At the ωB97X-D3(BJ) level, the SiHCl3 + H → SiHCl2 + HCl abstraction transition state in the gas phase (doublet path) shows a breaking Si–Cl bond length of 2.29 Å, a Mayer bond order of the breaking Si–Cl bond of 0.75, a d(H–Cl) of the forming bond of 1.93 Å and a H–Cl Mayer bond order (forming bond) of 0.24.
According to HSE06, P incorporated on the O sublattice in m-hafnium oxide (on the O site with 4 Hf neighbours at a mean 2.20 Å, net spin 0 μB at charge +5 and 1 μB at charge +4, in a metastable form at charge +5) (remark: it has rearranged away from the named sites; one charge is never the lowest (negative U); an unsure charge correction; one vibration describes it poorly; the host also self-traps holes; such barriers missed their lab check, and real ones can be far lower) has a classical barrier for hole capture at charge state +4 (configuration-coordinate diagram) of 0.01 eV and an Eb (Marcus), hole capture, q = +4 of 0.00 eV.
At the r²SCAN+rVV10 level, Pd_1 on Co(0001) (remark: this method missed its lab check on barriers) shows a surface migration energy by the hopping mechanism, easiest direction of 0.109 eV.
According to optB88-vdW//r²SCAN+rVV10, the reaction [C2H3O2]* + Ru(C6H6)(chd) → [C2H3O2]Ru(C6H6)* + chd (Ru(C6H6)(chd) = (benzene)(1,3-cyclohexadiene)ruthenium) at a full inhibitor layer of acetic acid (bound by AcOH + OH* → C2H3O2* + H2O; 3.4 per nm²), less one molecule per cell, on amorphous SiO2 with 4.1 OH per nm² (1.45 nm² cell) (remark: not checked against measurements; from a constrained structure, not a true saddle; one patch of a glass that a learned potential made; the constraint may raise the top; the slab has a lower form; the true top may be higher) has an energy of the transition state with respect to the separated reactants of 2.00 eV and an activation barrier from the adsorbed state of 2.93 eV.
At the r²SCAN+rVV10 with PBEsol's Born charges and ε∞ level, the Ruddlesden–Popper (RP) compound Ca2TiO4 (stress-free, space group Pbca, the ideal Ruddlesden-Popper cell's axes a ≤ b, single domain at 0 K and fixed strain) (remark: this method missed its lab check) shows a ΔD/(ε0 ΔE) along b between E = ±1 MV/cm of 70.3, an induced dipole moment per unit volume along b in a 1 MV/cm field of 6.14 μC/cm2 and an energy-storage density W at E = 1 MV/cm (E ∥ b) of 2.99 J/cm³.
According to PBEsol, vacancy-compensated Pb-doped Pca2₁ Hf0.5Zr0.5O2, Pb on 3.12% of cation sites and vacancies on 1.56% of O sites (stress-free, one quasi-random Zr16Hf15PbO63 cell, uniform polarization reversal with oxygen crossing the cation planes, through Pbcm) (remark: not checked against measurements) has a polarisation switching barrier of 144.6 meV per formula unit, an energy of the switched state relative to the initial state, with the dopant sites unchanged of 0.8 meV per formula unit and a spontaneous polarisation along c, taken as half the switched charge of 65.3 μC/cm2.
According to r²SCAN+rVV10, regular In–O bond near the interface between amorphous InGaZnO4 and amorphous Al2O3 on top of it (2.0 Å into the amorphous InGaZnO4 from interface 1, total charge 0, reaction: In-O + NH3 → In-NH2 + H-O) (remark: one path at one site in one model; the bonds that change differ from those named; an end point may not be fully relaxed; more than one step, with one saddle converged; not checked against measurements) has a forward reaction barrier of 1.01 eV.
According to rev-vdW-DF2 on r²SCAN+rVV10 geometries, one He atom in amorphous GeS2 (at one cell's bottleneck, centred 2.49 Å from the nearest atom of the undisturbed glass, closest contact He to S 2.69 Å) (remark: not checked against measurements; a learned potential made the glass) has an activation energy of permeability (peak of the lowest-barrier path across the glass, gas-phase reference) of 0.27 eV and an energy barrier for diffusion along the easiest path through the glass (highest point minus lowest-energy site) of 0.31 eV.
According to ωB97X-D3(BJ), the vapor-phase conversion of MoBr4 and SiH2Cl2 into MoBr3Cl and SiH2BrCl by exchange of ligands has a change in entropy from reactants to products at 298 K and 1 bar of 21.0 J/(mol K) and a ZPE correction to ΔH_rxn of -0.2 kJ/mol.
At the ωB97M-V//ωB97X-D3(BJ) level, gaseous Ta(NtBu)H2 (name: (tert-butylimido)dihydridotantalum) (remark: a ground state's spin is unsure) shows a weight of Ta-centered 5d orbitals in the relaxed anion's excess-electron orbital of 99 % and an rms radius of the added electron's orbital at the anion equilibrium geometry of 1.4 Å.
At the PBEsol on r²SCAN+rVV10 geometries level, (Zn + Ta)-doped rutile TiO2 (12-f.u. cell, Ti sites substituted with 2 Zn and 4 Ta) (lowest arrangement found, stress-free, space group Cmm2, the ideal rutile cell's axes a ≤ b) (remark: this method missed its lab check) shows an ε∞,aa of 6.34, an optical dielectric constant along the b axis of 6.34 and an ε^∞_cc of 6.68.
At the HSE06-D3(BJ)//r²SCAN+rVV10 level, the reaction Mo(C6H6)2 → Mo(C6H6)* + C6H6 at a full inhibitor layer of bis(dimethylamino)dimethylsilane (bound by SiMe2(NMe2)2 + H* → SiC4H12N* + C2H7N; 1.8 per nm²) on non-crystalline Al2O3 with 7.2 surface OH groups per square nanometer (1.11 nm² cell) (remark: not checked against measurements; a structure isn't fully relaxed; from a constrained structure, not a true saddle; one patch of a glass that a learned potential made; the slab has a lower form) shows an energy of the transition state with respect to the separated reactants of 1.12 eV and a shift of the transition-state energy by the inhibitor, inhibited less uninhibited surface, each at its best site of 0.31 eV.
At the LAK + Boltzmann transport with a constant mean free path level, ZrNiGa (P-62m) (r2SCAN structure) (remark: the same calculation in r2SCAN missed its lab check; so anisotropic that a polycrystal's value can lie far from the mean; numerically unsure, as it hardly conducts in one direction) shows an ordinary Hall coefficient R0 at 295 K in a weak field parallel to a (negative for electron-like carriers) of -0.202 ×10⁻¹⁰ m³/C, an initial slope dρ_H/dB of the ordinary Hall resistivity at 295 K for B ∥ c (negative if electron-like) of 34.3 ×10⁻¹⁰ m³/C and a direction-averaged ordinary low-field Hall coefficient RH at 295 K (negative for electrons) of 11.3 ×10⁻¹⁰ m³/C.
According to HSE06, Na incorporated on the Ge sublattice in zinc-blende GeSi (with the pure elements as reservoirs) (remark: not converged with the cell's size; not checked against measurements) has a formation energy for EF in the middle of the band gap of 4.31 eV, a favored charge state for the Fermi level at the gap center of -1 e, a formation energy E_f of the defect with charge -1 for a Fermi level at the top of the valence band of 4.86 eV and a formation energy E_f of the defect with charge -2 for a Fermi level at the top of the valence band of 5.59 eV.
At the HSE06 ΔSCF on r²SCAN geometries level, an O monovacancy in zircon-type ZrSiO4 (charge 0, atom: O with 1 Si at 1.65 Å and 2 Zr at 2.14 to 2.24 Å, 2.4 Å from the defect) (remark: such values missed their lab check) shows an O 1s core-level binding energy shift from the defect-free crystal of 0.21 eV.
At the rev-vdW-DF2 level, H2 adsorbed on Al/Sc-terminated Al3Sc(111) precovered with 13.8 N per nm² (1.16 nm² cell) (remark: this method missed its lab check on clean surfaces; the surface itself rearranges; the layer rearranges into a lower form than its reference; the layer is metastable; it binds differently on the clean surface) shows a change in E_ads with respect to the pristine surface (positive = less strongly bound) of 0.20 eV.